Calculations on the gas-phase reaction Ru(tmm)(CO)2 + HOSiH2OSiH2OH → RuH(OSiH2OSiH2OH)(tmm)(CO)2 (second reactant: a molecular model of a pair of neighbouring silanols; surface modeled: silica; tmm: trimethylenemethane) with r2SCAN-D4//ωB97X-D3(BJ) (remark: not checked against measurements; a proton relay through the neighboring OH wasn't searched, and can be far lower) yield an enthalpic barrier at 298 K from infinitely separated reactants along the triplet reaction path of 181.1 kJ/mol. With optB88-vdW//PBE0-D3(BJ), we obtain for the gas-phase reaction HN(CH3)2 → CH3NCH2 + H2 (remark: the same calculation in ωB97M-V missed its lab check on main-group barriers) a ΔH‡ at 298 K for one step of 388.5 kJ/mol. With PW6B95-D3(BJ)//ωB97X-D3(BJ), we obtain for the gas-phase oxidative addition Ru(dmbd)(CO)2 + CH3CH2I → Ru(C2H5)(dmbd)I(CO)2 (dmbd: 2,3-dimethylbutadiene) (remark: the same calculation in ωB97M-V missed its lab check on activation energies; backside and radical paths weren't searched) an enthalpy of the singlet transition state relative to the separated reactants at 298 K of 43.3 kJ/mol. Calculations on the gas-phase reaction ScH3 + NH3 → ScH2(NH2) + H2 with CCSD(T)//PBE0-D3(BJ) (remark: not checked against measurements; the reactants first form a complex; the barrier from the reactants' complex may be much higher) yield a HTS − ΣH(separated reactants) at 298 K, one step of -82.1 kJ/mol. Calculations on the gas-phase reaction Ir(Me-amd)(cod) + NH3 → Ir(NH2)(cod) + HMe-amd (Me-amd: N,N'-dimethylacetamidinato, cod: 1,5-cyclooctadiene) with ωB97M-V//PBE0-D3(BJ) (remark: not checked against measurements; the saddle lies below the separated products; the reactants first form a complex; the barrier from the reactants' complex may be much higher) yield a HTS − ΣH(separated reactants) at 298 K, one step of -8.4 kJ/mol, a Gibbs free energy of activation at 298 K and 1 bar (one step, relative to separated reactants) of 45 kJ/mol, a Gibbs free energy of activation at 500 K and 1 bar (one step, relative to separated reactants) of 80 kJ/mol and a Gibbs free energy of activation at 700 K and 1 bar (one step, relative to separated reactants) of 114 kJ/mol. Calculations on the gas-phase reaction SiMe3(NMe2) → SiHMe3 + MeN=CH2 with r2SCAN-D4//PBE0-D3(BJ) (remark: not checked against measurements) yield an enthalpy of activation, ΔH‡, at T = 298 K for one step of 321.3 kJ/mol. Calculations on the HfF3 + SiH3F abstraction channel of the gas-phase HfF4 + SiH3 reaction with ωB97M-V//ωB97X-D3(BJ) (remark: this method missed its lab check on activation energies; strong spin-orbit coupling is left out) yield a doublet TS enthalpy relative to isolated reactants (T = 298 K) of 38.4 kJ/mol. With PW6B95-D3(BJ)//ωB97X-D3(BJ), we obtain for the gas-phase reaction WCl5 + HOSiH2OSiH2OH → W(OSiH2OSiH2OH)Cl4 + HCl (second reactant: a molecular model of a pair of neighbouring silanols; surface modeled: silica) (remark: not checked against measurements; a proton relay through the neighboring OH wasn't searched, and can be far lower; strong spin-orbit coupling is left out) a doublet TS enthalpy relative to isolated reactants (T = 298 K) of -20.4 kJ/mol. Calculations on the gas-phase reaction Al(N(CH3)2)(C2H5)2 → AlH(N(CH3)2)(C2H5) + C2H4 with CCSD(T)//PBE0-D3(BJ) (remark: the same calculation in ωB97M-V missed its lab check on main-group barriers) yield a ΔH‡ at 298 K for one step of 164.6 kJ/mol. With PBE0-D3(BJ)//ωB97M-V, we obtain for the gas-phase reaction BH2(nPr) → BH3 + propene (remark: the same calculation in ωB97M-V missed its lab check; the saddle lies below the separated products) an enthalpy of activation, ΔH‡, at T = 298 K for one step of 72.3 kJ/mol. Calculations on Ir(acac)(cod) + H2 → IrH2(acac)(cod) (oxidative addition, gas phase) (acac: acetylacetonate, cod: 1,5-cyclooctadiene) with ωB97M-V//ωB97X-D3(BJ) (remark: this method missed its lab check on activation energies) yield an enthalpy of the singlet transition state relative to the separated reactants at 298 K of 50.0 kJ/mol. With r2SCAN-D4//ωB97X-D3(BJ), we obtain for the abstraction TiCl4(g) + H(g) → TiCl3(g) + HCl(g) (remark: the same calculation in ωB97M-V missed its lab check on activation energies) a doublet TS enthalpy relative to isolated reactants (T = 298 K) of 5.3 kJ/mol. Calculations on the gas-phase reaction BiH2(NEtMe) → BiH3 + MeN=CHMe with ωB97M-V//PBE0-D3(BJ) (remark: not checked against measurements) yield an enthalpy of activation, ΔH‡, at T = 298 K for one step of 245.0 kJ/mol, a single-step barrier height in Gibbs free energy at 298 K and 1 bar of 247 kJ/mol, a single-step barrier height in Gibbs free energy at 500 K and 1 bar of 247 kJ/mol and a single-step barrier height in Gibbs free energy at 700 K and 1 bar of 247 kJ/mol. Calculations on the gas-phase reaction Ru(dmbd)(CO)2 + SiH3NHSiH3 → RuH(N(SiH3)2)(dmbd)(CO)2 (second reactant: a molecular model of an imide bridge; surface modeled: silicon nitride; dmbd: 2,3-dimethylbutadiene) with PW6B95-D3(BJ)//ωB97X-D3(BJ) (remark: not checked against measurements) yield an enthalpy of the singlet transition state relative to the separated reactants at 298 K of 60.2 kJ/mol. With CCSD(T)//PBE0-D3(BJ), we obtain for the gas-phase reaction SiH3I → SiH2 + HI (remark: not checked against measurements; the saddle lies below the separated products) an enthalpy of activation, ΔH‡, at T = 298 K for one step of 282.1 kJ/mol. With ωB97M-V//ωB97X-D3(BJ), we obtain for the gas-phase addition reaction of MoOCl3 with SiH4 giving Mo(SiH3)(OH)Cl3 (remark: not checked against measurements) a doublet TS enthalpy relative to isolated reactants (T = 298 K) of 148.9 kJ/mol. Calculations on the gas-phase reaction MgCp2 + HF → MgCpF + CpH with CCSD(T)//PBE0-D3(BJ) (remark: not checked against measurements; the reactants first form a complex; the barrier from the reactants' complex may be much higher) yield a HTS − ΣH(separated reactants) at 298 K, one step of -16.2 kJ/mol. With CCSD(T)//PBE0-D3(BJ), we obtain for the gas-phase reaction W(O)HF3 → WOF2 + HF (remark: not checked against measurements) an enthalpy of activation, ΔH‡, at T = 298 K for one step of 216.3 kJ/mol. Calculations on the gas-phase reaction SiH4 + HF → SiH3F + H2 with ωB97M-V//PBE0-D3(BJ) (remark: not checked against measurements; the barrier from the reactants' complex may be much higher) yield a HTS − ΣH(separated reactants) at 298 K, one step of 128.3 kJ/mol, a Gibbs free energy of activation at 298 K and 1 bar (one step, relative to separated reactants) of 161 kJ/mol, a Gibbs free energy of activation at 500 K and 1 bar (one step, relative to separated reactants) of 185 kJ/mol and a Gibbs free energy of activation at 700 K and 1 bar (one step, relative to separated reactants) of 208 kJ/mol. With CCSD(T)//PBE0-D3(BJ), we obtain for the gas-phase reaction PBr3 + H2O → PBr2(OH) + HBr (remark: not checked against measurements; the barrier from the reactants' complex may be much higher) a HTS − ΣH(separated reactants) at 298 K, one step of 183.0 kJ/mol. With PW6B95-D3(BJ)//ωB97X-D3(BJ), we obtain for gas-phase ligand exchange between MoO2Cl2 and Al(CH3)3 to form MoO2(CH3)Cl and Al(CH3)2Cl (remark: not checked against measurements) an enthalpy of the singlet transition state relative to the separated reactants at 298 K of -43.3 kJ/mol. With r2SCAN-D4//PBE0-D3(BJ), we obtain for the gas-phase reaction HfBr4 + NH3 → HfBr3(NH2) + HBr (remark: not checked against measurements; the saddle lies below the separated products; the barrier from the reactants' complex may be much higher) a HTS − ΣH(separated reactants) at 298 K, one step of 63.1 kJ/mol. With r2SCAN-D4//ωB97X-D3(BJ) (ωB97X-V for some structures), we obtain for the gas-phase reaction MoOCl4 + cyclo[CH2SiH2CH2SiH2] → MoO(CH2SiH2CH2SiH2Cl)Cl3 (second reactant: a molecular model of a carbosilane ring of two Si; surface modeled: a low-k organosilicate) (remark: not checked against measurements) an enthalpy of the singlet transition state relative to the separated reactants at 298 K of 109.9 kJ/mol. With PBE0-D3(BJ), we obtain for the gas-phase reaction Rh(EtCp)(chd) → Rh(cyclo[CH2CHCHCHCHCH]) + EtCpH (EtCpH: 1-ethylcyclopentadiene, chd: 1,3-cyclohexadiene) (remark: the same calculation in ωB97M-V missed its lab check on main-group barriers; the saddle lies below the separated products) a ΔH‡ at 298 K for one step of 280.8 kJ/mol and a ΔS‡ at 298 K and 1 bar for one step of 0 J/(mol K).